According to r2SCAN+U, SrCdCo2F8 (Cmmm, orthorhombic) has a mean Bader basin volume (Sr) of 16.5 Å³, a mean Bader basin volume (Cd) of 14.3 Å³, a mean Bader basin volume (Co) of 10.0 Å³ and a mean Bader basin volume (F) of 15.1 Å³.
According to r2SCAN+U, Fe2O3 (ferric oxide) (Ia-3, cubic) has a mean Bader basin volume (Fe) of 7.9 Å³ and a mean Bader basin volume (O) of 12.2 Å³.
According to r2SCAN meta-GGA, BaMgZn2Al (I4mm) has a mean Bader basin volume (Ba) of 28.7 Å³, a mean Bader basin volume (Mg) of 11.4 Å³, a mean Bader basin volume (Zn) of 29.0 Å³ and a mean Bader basin volume (Al) of 25.1 Å³.
According to r2SCAN meta-GGA, Hf2Ti2Nb3 (R-3m, rhombohedral) has a mean Bader basin volume (Hf) of 18.8 Å³, a mean Bader basin volume (Ti) of 13.9 Å³ and a mean Bader basin volume (Nb) of 22.8 Å³.
At the r2SCAN meta-GGA level, Mg4MnB10 (P6/mmm) shows a mean Bader basin volume (Mg) of 4.9 Å³, a mean Bader basin volume (Mn) of 8.8 Å³ and a mean Bader basin volume (B) of 11.0 Å³.
At the r2SCAN meta-GGA level, La10NiSi5 (Fmm2, orthorhombic) shows a mean Bader basin volume (La) of 26.9 Å³, a mean Bader basin volume (Ni) of 24.1 Å³ and a mean Bader basin volume (Si) of 31.5 Å³.
According to r2SCAN meta-GGA, IrPt5 (Cmmm, orthorhombic) has a mean Bader basin volume (Ir) of 14.8 Å³ and a mean Bader basin volume (Pt) of 15.2 Å³.
According to r2SCAN meta-GGA, monoclinic dysprosium oxide has a mean Bader basin volume (Dy) of 13.4 Å³ and a mean Bader basin volume (O) of 13.8 Å³.
According to r2SCAN+rVV10, BaP3 (C2/m, monoclinic) has a mean Bader basin volume (Ba) of 26.7 Å³ and a mean Bader basin volume (P) of 23.9 Å³.
According to r2SCAN meta-GGA, Ce3Sn (Pm-3m, cubic) has a mean Bader basin volume (Ce) of 26.2 Å³ and a mean Bader basin volume (Sn) of 37.1 Å³.
According to r2SCAN meta-GGA, LaSc(AsO4)2 (P-3m1, trigonal) has a mean Bader basin volume (La) of 19.0 Å³, a mean Bader basin volume (Sc) of 8.4 Å³, a mean Bader basin volume (As) of 7.4 Å³ and a mean Bader basin volume (O) of 16.2 Å³.
According to r2SCAN meta-GGA, NbV3Sn2C2 (P3m1, trigonal) has a mean Bader basin volume (Nb) of 13.7 Å³, a mean Bader basin volume (V) of 9.7 Å³, a mean Bader basin volume (Sn) of 23.4 Å³ and a mean Bader basin volume (C) of 11.6 Å³.
According to r2SCAN meta-GGA, Mg4Pd7Pt (P-1, triclinic) has a mean Bader basin volume (Mg) of 5.6 Å³, a mean Bader basin volume (Pd) of 20.2 Å³ and a mean Bader basin volume (Pt) of 22.0 Å³.
According to r2SCAN meta-GGA, Sr3Ga4Sn4 (Immm, orthorhombic) has a mean Bader basin volume (Sr) of 22.1 Å³, a mean Bader basin volume (Ga) of 25.8 Å³ and a mean Bader basin volume (Sn) of 34.3 Å³.
At the r2SCAN+U level, La2CoFeO6 (Fm-3m) shows a mean Bader basin volume (La) of 17.3 Å³, a mean Bader basin volume (Co) of 6.7 Å³, a mean Bader basin volume (Fe) of 6.7 Å³ and a mean Bader basin volume (O) of 11.0 Å³.
At the r2SCAN meta-GGA level, Zr2ZnIn5 (Pbam, orthorhombic) shows a mean Bader basin volume (Zr) of 17.2 Å³, a mean Bader basin volume (Zn) of 18.3 Å³ and a mean Bader basin volume (In) of 23.3 Å³.
According to r2SCAN+rVV10, In2Sn3F8 (C2/c, monoclinic) has a mean Bader basin volume (In) of 31.5 Å³, a mean Bader basin volume (Sn) of 25.7 Å³ and a mean Bader basin volume (F) of 15.3 Å³.
At the r2SCAN+rVV10 level, RbScGeSe3 (P2_1/m, monoclinic) shows a mean Bader basin volume (Rb) of 27.8 Å³, a mean Bader basin volume (Sc) of 10.7 Å³, a mean Bader basin volume (Ge) of 18.8 Å³ and a mean Bader basin volume (Se) of 35.5 Å³.
According to r2SCAN meta-GGA, Mo3CrB4 (Amm2, orthorhombic) has a mean Bader basin volume (Mo) of 12.6 Å³, a mean Bader basin volume (Cr) of 9.2 Å³ and a mean Bader basin volume (B) of 8.2 Å³.
According to r2SCAN meta-GGA, ScPtZn4 (P6/mmm, hexagonal) has a mean Bader basin volume (Sc) of 10.9 Å³, a mean Bader basin volume (Pt) of 21.9 Å³ and a mean Bader basin volume (Zn) of 14.6 Å³.
At the r2SCAN meta-GGA level, Zr4Co2AsP (Pm) shows a mean Bader basin volume (Zr) of 14.7 Å³, a mean Bader basin volume (Co) of 18.1 Å³, a mean Bader basin volume (As) of 22.1 Å³ and a mean Bader basin volume (P) of 20.6 Å³.
At the r2SCAN meta-GGA level, CaRu3O12 (R3c, rhombohedral) shows a mean Bader basin volume (Ca) of 12.5 Å³, a mean Bader basin volume (Ru) of 12.2 Å³ and a mean Bader basin volume (O) of 18.8 Å³.
According to r2SCAN meta-GGA, TiPd6Cu2 (C2/m, monoclinic) has a mean Bader basin volume (Ti) of 9.3 Å³, a mean Bader basin volume (Pd) of 15.9 Å³ and a mean Bader basin volume (Cu) of 11.7 Å³.
According to r2SCAN meta-GGA, K4(O2)3 (potassium sesquioxide) (Cc, monoclinic) has a mean Bader basin volume (K) of 19.0 Å³ and a mean Bader basin volume (O) of 15.3 Å³.
According to r2SCAN meta-GGA, Cs3PO4 (cesium phosphate) (Pnma, orthorhombic) has a mean Bader basin volume (Cs) of 34.2 Å³, a mean Bader basin volume (P) of 2.9 Å³ and a mean Bader basin volume (O) of 17.5 Å³.
According to r2SCAN+rVV10, Na3Pb2NpSe6 (C2/m, monoclinic) has a mean Bader basin volume (Na) of 9.7 Å³, a mean Bader basin volume (Pb) of 24.4 Å³, a mean Bader basin volume (Np) of 20.1 Å³ and a mean Bader basin volume (Se) of 36.6 Å³.
At the r2SCAN meta-GGA level, SrMgIrZn (R3m) shows a mean Bader basin volume (Sr) of 22.4 Å³, a mean Bader basin volume (Mg) of 12.4 Å³, a mean Bader basin volume (Ir) of 39.0 Å³ and a mean Bader basin volume (Zn) of 20.7 Å³.
At the r2SCAN+rVV10 level, BaAg8Se6 (R-3, rhombohedral) shows a mean Bader basin volume (Ag) of 19.4 Å³, a mean Bader basin volume (Ba) of 27.4 Å³ and a mean Bader basin volume (Se) of 30.8 Å³.
According to r2SCAN meta-GGA, CdZnO2 (R3m, rhombohedral) has a mean Bader basin volume (Cd) of 16.5 Å³, a mean Bader basin volume (Zn) of 11.3 Å³ and a mean Bader basin volume (O) of 13.9 Å³.
According to r2SCAN meta-GGA, rutile iridium oxide has a mean Bader basin volume (Ir) of 12.1 Å³ and a mean Bader basin volume (O) of 9.9 Å³.
At the r2SCAN+rVV10 level, MgMnTe2 (P-4m2, tetragonal) shows a mean Bader basin volume (Mg) of 7.6 Å³, a mean Bader basin volume (Mn) of 17.3 Å³ and a mean Bader basin volume (Te) of 51.8 Å³.
According to r2SCAN meta-GGA, Y3MgIr2 (P4/mmm, tetragonal) has a mean Bader basin volume (Y) of 16.2 Å³, a mean Bader basin volume (Mg) of 26.7 Å³ and a mean Bader basin volume (Ir) of 30.0 Å³.